{"formula": "Ti5In2N3", "sg": "R-3m", "case": "Ge substituting for In, 1 in 8", "xc": "r2SCAN", "substitution energy E_sub [eV]": -0.05}
{"formula": "Au2K2Cs", "sg": "#36", "xc": "HSE06", "mean density of states in a window of roughly ±0.2 eV centred on EF [states/eV per atom]": 0.449}